Simulation summary

PBEsol gives Fe2Co3Pt7Ni2 (space group #99) a V/N of 13 Å³ per atom. LDA gives Hf2ZrTi2N5 (space group Imm2) (+0.8% biaxial strain in the (100) plane) a V/N of 11 Å³ per atom. r2SCAN gives InAg3O2 (space group #67) (at 2 GPa) a D(E) averaged from about 0.4 eV below to about 0.4 eV above E_F of 0.132 states/eV per atom. r2SCAN predicts that NaCl (at 3 GPa) has a melting temperature of 1492 K. Experimentally, NaCl (Fm-3m) at ambient pressure has a melting point of 800 °C (approximate, rounded value).